According to optB88-vdW//rev-vdW-DF2, the reaction HI* + O* → OH* + I* on Co/Si-terminated CoSi2(110) (remark: not checked against measurements) has a reaction energy with each species adsorbed separately of -0.57 eV.
According to LAK on r²SCAN geometries, an In atom (bonded to 6 O at 2.12 to 2.30 Å) in amorphous In-Zn-O with In:Zn = 2:1 (undefected host, quenched structure no. 3) (remark: such values missed their lab check, which had only other elements; a learned potential made the glass; the sign means little, as η is near 1) has a C_Q(¹¹⁵In) of 155 MHz.
At the HSE level, the Ga-S pair (GaAs–SAs) in cubic gallium arsenide (ground-state configuration in each charge state) (remark: the spin is unsure) shows an algebraically smallest eigenvalue of P_ij, the elastic dipole tensor, in the +1 charge state with E_F at the valence-band edge (positive if the crystal expands) of -0.6 eV, an intermediate principal value of the elastic dipole tensor (positive = expansive) for charge state +1, Fermi level at the VBM of -0.2 eV and a most positive principal value of the elastic dipole tensor for charge state +1, Fermi level pinned at the VBM (positive for an expansive defect) of 5.2 eV.
At the r²SCAN level, an O atom (neighbours Ga at 1.82 Å (which has 4 O), Ga at 1.85 Å (5 O), In at 2.22 Å (6 O)) in amorphous In-Ga-Zn oxide (In:Ga:Zn = 2:3:1) (defect-free, quenched sample 3) (remark: not checked against measurements; a learned potential made the glass) shows an O 1s binding energy shift in the initial-state approximation, relative to the O mean in the pristine film of -0.40 eV.
At the harmonic transition-state theory on RPBE//rev-vdW-DF2 level, the reaction Rh(EtCp)(cod)* → Rh(cyclo[CCH2CH2CHCHCH2CH2CH])(EtCp)* + H* on Rh(211) precovered with 7.9 NH per nm² (1.78 nm² cell, cod: 1,5-cyclooctadiene) (remark: may be too fast, as any rise to the separated fragments isn't counted; the reactant is unbound in this method, so this means little) shows a log10 of the forward rate coefficient in s⁻¹ at 200 °C of 2.8, a log10 of the forward rate coefficient in s⁻¹ at 300 °C of 4.6 and a log10 of the forward rate coefficient in s⁻¹ at 400 °C of 5.8.
According to r²SCAN+rVV10, the reaction O-H* + TiF4 → O-TiF3* + HF (first ligand exchange) on hydroxylated monoclinic HfO2(-111), with 2.3 terminal OH and 2.3 bridging OH per nm² (1.31 nm² cell) has a TS bond length of the new H-F bond of 1.12 Å, a TS bond length of the new Ti-O bond of 1.84 Å, a saddle-point distance R(O···H) of the bond broken in the reaction of 1.22 Å, a saddle-point distance R(Ti···F) of the bond broken in the reaction of 2.31 Å and a TS imaginary frequency (lower bound) of 389 cm-1.
At the r²SCAN+rVV10 level, P42/nmc tetragonal ZrO2, Gd on 12.5% of cation sites, compensating O vacancies on 3.12% of O sites (lattice-matched to the polar phase's (001) plane under 0% biaxial strain, own minimum-energy orientation, cation disorder from a single Zr28Gd4O62 SQS) (remark: the tetragonal cell is distorted, and is tetragonal only on average) shows an average bond length of Gd of 2.364 Å.
According to r²SCAN molecular dynamics, one impact of a neutral 50 eV Ar atom on initially bare Si(100), with buckled dimers (p(2×2)), after adding 13.5 F per nm² (incident along the normal, aimed at a point 0.1 Å from the middle of the widest gap between the top atoms, on a line that passes 1.44 Å from F 0.5 Å below the top and 0.89 Å from Si 3.5 Å below the top, slab at 0 K) (remark: one trajectory, not a mean) has a smallest projectile–F internuclear distance during the collision of 1.71 Å, a smallest projectile–Si internuclear distance during the collision of 1.41 Å, a largest kinetic energy acquired by a recoiling Si atom of the target of 28.55 eV and a largest kinetic energy acquired by a recoiling F atom of the target of 3.38 eV.
At the r²SCAN level, an interstitial F atom (F_i) in cubic nickel disilicide (#225) (lowest-energy site, F coordinated by 8 Si and 6 Ni) shows a minimum F-Si distance of 2.35 Å, a minimum F-Ni distance of 2.75 Å and a distance between the F atom and the closest Si site of the perfect lattice of 2.33 Å.
According to r²SCAN ΔSCF on r²SCAN+rVV10 geometries, a Si atom (in a molecule with no bond to the surface; bonded to 3 H and N; one of 3 alike) of intact adsorbed trisilylamine on amorphous Al2O3 with 7.2 OH groups/nm² (adsorbed at a surface density of 0.90 × 10¹⁴ per cm²) (remark: its lab check passed, but had no case like this; one small patch, and a learned potential made the glass; the surface is metastable, as it has a lower form) has a BE(Si 2p3/2) relative to E_vac of the surface prior to adsorption (single-line experimental calibration) of 105.84 eV.
At the GGA-PBEsol level, the band of the O-H stretch of OH bonded to Si (one mode per cell) at the reacting site after the step O-SiMe3* + MoO2Cl2 → O-MoO2Cl* + SiMe3Cl (earlier: SiMe3(NMe2) binds at O-H and loses NMe2 as HNMe2) on α-cristobalite SiO2(101) surface with 4.9 single silanol groups per nm² (cell covering 1.6 square nanometres) (remark: such values missed their lab check in r2SCAN+rVV10; the product may have lower forms) shows a ν̃_harm of 3740 cm-1.
According to r²SCAN+rVV10, the etch step *Ta + *OH + HF(g) + NH3(g) → *Ta-F + H2O(g) + NH3(g) (HF turning OH into H2O, with NH3 as the proton's relay) on amorphous Ta2O5 with a surface OH density of 4.7 nm⁻² (at a site with one Ta that starts bonded to O at 1.88, O at 1.89, O at 1.90, O at 1.91 and O at 2.05 Å, 1.27 nm² cell) (remark: one patch of a glass that a learned potential made; the surface is metastable, as it has a lower form) has a Δμ per cell along the outward normal (final minus initial surface, any gaseous product removed) of -0.30 e Å.
According to LDA, polar o-Hf0.5Zr0.5O2 co-doped on the cation sublattice with Sc (9.38%) and P (9.38%) (no applied stress, random alloy modelled by one Hf13Zr13Sc3P3O64 SQS, single-domain, axis convention: 1 the longest axis, 3 parallel to P on the fluorite-referenced branch) (remark: not checked against measurements) has an elastic stiffness constant C44 of 71 GPa, an elastic stiffness constant C55 of 56 GPa and an elastic stiffness constant C66 of 85 GPa.
At the HSE level, oxygen vacancy near the a-Al2O3/a-SiO2 interface (0.9 Å into the amorphous SiO2 from interface 1, total charge 0, reaction: Si-Si + a free H atom → Si• + H-Si, or a bridge of H) (remark: one path at one site in one model; not checked against measurements) shows a transition-state energy relative to the neutral site plus a free H atom of 0.10 eV and an energy of the final state relative to the neutral site alone and an isolated H atom of -0.26 eV.
According to HSE06 on r²SCAN geometries, an In atom (bonded to 6 O; 3.67 Å from the defect) at an O vacancy holding two H (charge 0; as two H on metals; the missing O was bonded to 3 Ga; nearest metals Ga at 2.0 Å, Ga at 2.1 Å, Ga at 2.5 Å, Ga at 3.4 Å and In at 3.5 Å) in amorphous In-Ga oxide (In:Ga = 1:5) (remark: such values missed their lab check, which had only other elements; a learned potential made the glass) has a C_Q(¹¹⁵In) of -273 MHz.
According to r²SCAN on HSE06 geometries, the O-Ti pair (ON–TiAl) in 2H-aluminum nitride (charge +1, spin 1/2, about Cs symmetry, nucleus: Al with 4 N at 1.89 to 1.90 Å, 3.18 Å from the atom with the most spin, mean of 2 alike) has a quadrupole coupling constant C_Q(²⁷Al) of 1.27 MHz and a net unpaired spin inside the atomic Voronoi polyhedron of 0.004 electrons.
At the LAK on r²SCAN geometries level, an O atom (bonded to 1 In and 2 Ga; 3.92 Å from the defect) at an O vacancy with one H 3.0 Å away (charge -1; as H on metal; the missing O was bonded to 2 In and 1 Zn; the metals nearest to the vacant site are In at 1.4 Å, In at 2.4 Å, Zn at 2.6 Å, Ga at 3.1 Å and In at 3.7 Å) in amorphous InGaZnO4 of low density (4.75 g/cm³) (remark: such values missed their lab check; a learned potential made the glass; metals trap two of the electrons, and in HSE06 such forms are almost never as stable as charge +1) shows an oxygen-17 quadrupolar coupling C_Q of 5.07 MHz.
At the r²SCAN-D4//ωB97X-D3(BJ) level, the gas-phase ligand exchange Cu(iPr-amd) + BCl3 → CuCl + BCl2N(C(CH3)(NCH(CH3)2))(CH(CH3)2) (iPr-amd: N,N'-diisopropylacetamidinate) (remark: not checked against measurements) shows an enthalpy change from reactants to products at 298 K of -111.3 kJ/mol.
According to r²SCAN, substitutional Ir on the Ga site (IrGa) in zinc-blende gallium phosphide (#216) (spin magnetic moments of 3 and 2 μB in charge states -1 and -2, respectively) (remark: the spin is unsure; such energies were too low in their lab check) has a vertical emission energy for radiative electron capture at charge state -1 of 0.12 eV, a vertical photoionization energy for electron emission from charge state -2 of 0.49 eV, a classical (Franck-Condon) emission energy for radiative hole capture at charge -2 of 1.36 eV and an E_abs for hole photoemission to the valence band from q = -1 (vertical) of 1.72 eV.
According to r²SCAN ΔSCF on r²SCAN+rVV10 geometries, an O atom (bonded to Mo) of intact adsorbed MoO2Cl2 on pristine Pt(111) (adsorbed at a surface density of 0.94 × 10¹⁴ per cm²) (remark: not checked against measurements; partly dissociated, with a bond stretched by over 18%) has a BE(O 1s) + Φ(adsorbate-free surface) − BE(O 1s, O bonded to Mo in MoO2Cl2 gas) of -3.08 eV, an O 1s BE shift, initial-state part (adsorbate-free surface WF added, reference: O bonded to Mo in gas-phase MoO2Cl2) of -0.18 eV and an O 1s BE shift due to final-state effects, referenced to O bound to Mo in MoO2Cl2 vapor (WF of the adsorbate-free surface added to the BE) of -2.90 eV.
According to r²SCAN+rVV10, sphalerite-type ZnO with Hf occupying 4.17% of the cation sublattice and compensating vacancies occupying 4.17% of it (stress-free, Zn44Hf2O48 SQS supercell, one configuration) has a volume/cation of 23.28 Å^3.
At the HSE level, N on O's site with added H near the interface of amorphous HfO2 on amorphous In3GaZn2O8 (0.5 Å into the amorphous In3GaZn2O8 from interface 1) (remark: one site in one model; the passivant doesn't stay bonded at the defect; this method missed its lab check) shows an isotropic N-14 hyperfine coupling constant of the atom with the largest spin density, charge state +4 of 28.2 MHz.
According to r²SCAN+rVV10, planar-constrained hexagonal h-GaN with 16.7% of the cations replaced by Zn and 16.7% by Ti (ε_xx = ε_yy = +2% referred to the wurtzite phase's (0001) plane, one SQS realization, Ga32Zn8Ti8N48) has a N effective coordination number of 3.4 and an average bond length of N of 1.916 Å.
According to rev-vdW-DF2, the reaction Al(CH3)* → Al* + CH3* on Al/Cu-terminated θ-CuAl2(101) (remark: this method missed its lab check) has a reaction barrier measured from the adsorbed reactant of 0.76 eV.